crystal, symmetry, system, method, remark, result
Si2ON2, Cmc21, Nb on Si's site, DD-RSH-CAM, -, emission bandwidth at 300 K for electron capture by a center of charge +1 0.79 eV
ZnBaF4, Cmc21, "fluorine vacancy, Wyckoff site 4a, x = 0, y = 0.47, z = 0.36", r2SCAN with HSE06 band edges, -, photoluminescence linewidth at 300 K for recombination of a valence-band hole with the defect in charge state -1 0.85 eV
ZnErCsSe3, Cmcm, zinc vacancy, r2SCAN+rVV10 with HSE06 band edges, -, emission bandwidth at 300 K for electron capture by a center of charge -1 0.43 eV
cubic diamond (C), -, interstitial iron, DD-RSH-CAM, -, emission bandwidth at 300 K for electron capture by a center of charge +1 0.26 eV
Y2OS2, P21/c, "N on S's site, site 4e at 0.42 0.22 0.47", r2SCAN with HSE06 band edges, -, emission bandwidth at 300 K for electron capture by a center of charge 0 0.57 eV
Y2BaSi2O7F2, P-1, "zirconium at the yttrium position, 2i position, fractional coordinates 0.17, 0.2, 0.62", r2SCAN with HSE06 band edges, -, photoluminescence linewidth at 300 K for recombination of a valence-band hole with the defect in charge state 0 0.75 eV
UK2O4, I4/mmm, tantalum at the uranium position, r2SCAN with HSE06 band edges, -, emission bandwidth at 300 K for electron capture by a center of charge 0 0.61 eV
BaZn3V2O8(OH)2, R-3m, "O vacancy, site 18h at 0.16 0.84 0.56", r2SCAN with HSE06 band edges, "further charges may be stable; By its imaginary polar vibration the perfect crystal would distort at 0 K, and these numbers are for the undistorted form", photoluminescence linewidth at 300 K for recombination of a valence-band hole with the defect in charge state +1 0.65 eV